First-principles data

Formula  Symmetry  Method  Width of hyperbolic range [eV]  Mean interband ε2 from 800 to 2500 nm
HfZr6Zn5  Immm  DFT (r2SCAN)  0.00  46
SrNiC  P4/nmm  r2SCAN+rVV10  0.00  23
Y6Ru5Pt  Immm  DFT (r2SCAN)  0.00  20
Sr2MgIn4Ga3  P-4m2  DFT (r2SCAN)  0.00  27
SrMgSn2  P4/mmm  DFT (r2SCAN)  0.00  36
Mg2Cu3In  P63/mmc  DFT (r2SCAN)  0.00  46
Y3MgAg2  P4/mmm  DFT (r2SCAN)  0.00  30
Pr3Ni4Ge4  Immm  DFT (r2SCAN)  0.00  32